Calculated properties

HfAgGe2 [P4/nmm]
functional: r²SCAN
density of states within about 0.4 eV of the Fermi energy: 0.366 states/eV per atom

KSrBi [P63/mmc], (10-10) surface, 20.4 Å film
functional: WC
E_surf: 0.90 J/m2

intermetallic TiAu₄Zn₃ [P4/mmm, #123]
functional: r²SCAN
density of states within about 0.4 eV of the Fermi energy: 0.474 states/eV per atom

tetragonal O₄V₂Zn, Mn_V defect, site fraction 1/8
functional: r²SCAN
remark: doubtful: the run may have ended in a false, metastable or unconverged electronic or spin state
substitution energy: 1.20 eV

vanadium sulfide (V₅S₄) [I4/m, #87], C_S defect, site fraction 1/12
functional: HSE
density of states within about 0.4 eV of the Fermi energy: 0.383 states/eV per atom

Ba3Cu6Si2Ge [C2/m]
functional: r²SCAN
average volume per atom: 21.5 A^3/atom

GeInTe₃(100) slab [P2₁/m, #11], film thickness 11.1 Å
functional: optB86b-vdW
remark: doubtful
work function Φ: 4.83 eV

intermetallic SrSn₄ [C2/c, #15], Sb_Sn defect (11-fold site), site fraction 1/24
functional: HSE
substitution energy: -0.13 eV

intermetallic Ir₃Cu [P4/mmm, #123], V_Cu⁰ defect, 32 atoms/cell
functional: r2SCAN+SOC
density of states within about 0.4 eV of the Fermi energy: 0.806 states/eV per atom

Cs₂F₄H₂Si(010) slab [C2/m, #12], film thickness 5.9 Å
functional: optB88-vdW
VBM depth below vacuum: 5.80 eV

neptunium sulfide (NpS₂) [P4/nmm, #129], Sb_S defect (5-fold site), x_Sb = 6.25%
functional: OFR2
density of states within about 0.4 eV of the Fermi energy: 1.198 states/eV per atom
spin polarisation of the electronic states near the Fermi level: 69.26 %
total spin moment ms of the cell: 26.55 Bohr magnetons
max. atomic spin moment ms: 3.467 Bohr magnetons

Pt3AgCu2Al2 [Pmmm], Cd substituting for Cu, 1 in 8
functional: r2SCAN+SOC
remark: doubtful: it includes the strain energy of another functional's geometry
substitution energy: 0.61 eV

wolframite-type magnesium molybdate(110) slab, film thickness 3.6 Å
functional: GGA-PBEsol
VBM depth below vacuum: 6.96 eV

scandium manganese lead silicide (Sc₄Mn₄Pb₃Si) [I4mm, #107]
functional: GGA-PBEsol
average volume per atom: 18.7 A^3/atom

magnesium gold germanide (MgAu₆Ge) [P4/mmm, #123], As_Ge defect, site fraction 1/4
functional: GGA-PBEsol
substitution energy: 0.12 eV

Sc2N [P63mc], (11-20) surface, 9.6 Å film
functional: HISS
calculated E_gap: 0.00 eV